| formula | case | functional | remark | result |
|---|---|---|---|---|
| formation of SiF(CH3)3 and SiH3(NH2) from Si(CH3)3(NHSiH3) and HF in aqueous solution | 1 molar in pure water, molecules treated as undissociated, explicit solvent omitted | ωB97M-V/C-PCM//B3LYP-D4 | checked against only a few measurements | Gibbs energy of reaction at 25 °C -85.0 kJ/mol |
| Pca2_1 HfO2 (111) slab in vacuum (5 cation layers) | polar along c, each face carrying 1 HF per 45 Å² surface cell | r²SCAN+rVV10 | not checked against measurements | mean bond length of OH bound to 2 cations (at the polarization's positive face) 2.17 Å; mean Bader charge of OH bound to 2 cations (at the polarization's positive face) -0.69 e |
| SiOCH, modeled as methylated amorphous SiO2 with 2.8 Si-CH3 and 1.4 OH per nm² | tricarbonyl(trimethylenemethane)ruthenium adsorbed on a full inhibitor layer of bis(dimethylamino)dimethylsilane (bound by SiMe2(NMe2)2 + H* → SiC4H12N* + C2H7N; 0.7 per nm²), supercell area of 1.45 nm² | ωB97M-V//r²SCAN+rVV10 | not checked against measurements; one patch of a glass that a learned potential made; the slab may have a lower form | molecular adsorption energy (negative if bound) -0.62 eV |
| S substituting for Al at the metastable form of the coincidence interface of NiAl(110) with N-terminated wurtzite AlN(000-1) | solute replacing the most open Al atom, one per 0.93 nm², 8:11 surface-cell coincidence, 12.4° rotation, strain on AlN 3.7% and -2.7% | r²SCAN | not checked against measurements; an idealized interface, with no sites tried inside the AlN; the clean interface may be only metastable | segregation energy from a substitutional site in bulk NiAl (negative if bound) -1.64 eV |
| the reaction CH3CHC(O)CHCHCHCH* → CH3CHC(O)CHCHCHC* + H* on Ir(111) | - | harmonic transition-state theory on optB88-vdW//rev-vdW-DF2 | the same calculation in rev-vdW-DF2 missed its lab check on barriers | log10 of the forward rate constant in s⁻¹ (200 °C) 7.9; log10 of the forward rate constant in s⁻¹ (300 °C) 8.8; log10 of the forward rate constant in s⁻¹ (400 °C) 9.5; log10 of the backward rate constant in s⁻¹ (300 °C, per site at unit coverages) 7.7 |
| amorphous Si3N4 with 4.3 NH2 and 4.3 NH per nm², carrying the product of Mo(C6H6)2 → Mo(C6H6)* + C6H6 | reaction Mo(C6H6)* + H2 → MoH(C6H6)* + H* (with that H on an atom that held the fragment, with further changes of bonds), at a gas pressure of 10 Pa, in a 1.16 nm² simulation cell | transition-state theory on ωB97M-V//r²SCAN+rVV10 | not checked against measurements; a lower path may exist; its edge-sharing tetrahedra may be unusually reactive; one patch of a glass that a learned potential made; other bonds change too; the precursor's own reaction is doubtful; the slab has a lower form | log10 of the reverse rate constant in s⁻¹ (250 °C) 0.6 |
| a regular In-O bond near the interface of amorphous Al2O3 on bixbyite In2O3(001) | 0.6 Å into the bixbyite In2O3 from interface 2, total charge 0, reaction: In-O + H2O → In-OH + H-O | HISS | one path at one site in one model; the reactants have a lower arrangement; not checked against measurements | forward barrier 0.73 eV; reaction energy (final less initial state) 0.42 eV |
| non-crystalline Ga2O3 | O atom (bonded to 3 Ga; 3.05 Å from the defect) at interstitial H (charge +1; as a hydroxyl; nearest metals Ga at 2.5 Å, Ga at 2.6 Å, Ga at 2.6 Å, Ga at 3.2 Å and Ga at 3.3 Å) | HSE06 on r²SCAN geometries | such values missed their lab check; a learned potential made the glass | quadrupole coupling C_Q of ¹⁷O 4.87 MHz |
| gas-phase dissociative ionization e⁻ + AsH2(NHtBu) → AsH2⁺ + NHtBu + 2 e⁻ | - | r²SCAN-D4//ωB97X-D3(BJ) | not checked against measurements | thermochemical threshold energy at 0 K 11.95 eV |
| a C dangling bond (backed by three C, a C on a Si site of the top layer) with P in place of the C near the interface of SiO2 on the polar faces of 4H-SiC (model 4) | 1.1 Å into the 4H-SiC from interface 1, the Si face, (0001), of 4H-SiC against SiO2 | HSE06 | one site in one model; shallow levels aren't counted | stable charge with the Fermi level at the VBM of 4H-SiC 1 e; stable charge with the Fermi level at the CBM of 4H-SiC 0.00 e |
| monoclinic ZrO2 | Ti at an interstitial site, each chemical potential set to the energy per atom of the pure element | HSE06 | a lower state may be missing; a hybrid suits this metal reservoir poorly; not checked against measurements | formation energy with Fermi level at valence band top (charge 0) 2.90 eV; formation energy with Fermi level at valence band top (charge -1) 7.66 eV; formation energy with Fermi level at valence band top (charge -2) 12.80 eV |
| bare ruthenium(0001) | reaction [C4H9S]* + HfI4 → I* + [C4H9S]HfI3 at a full inhibitor layer of butanethiol (bound by BuSH → C4H9S* + ½ H2; 5.7 per nm²), less one molecule per cell,, at a gas pressure of 10 Pa, in a 1.57 nm² simulation cell | transition-state theory on optB88-vdW//r²SCAN+rVV10 | not checked against measurements; a lower path may exist; from a constrained structure, not a true saddle; the top may be a constrained point on the way into the layer; with estimated vibrations | Arrhenius activation energy of the reaction from the adsorbed state (250 °C) 2.03 eV; log10 of the rate constant of the reaction from the adsorbed state in s⁻¹ (250 °C) -6.8; log10 of the reaction probability per collision (250 °C) -16.4 |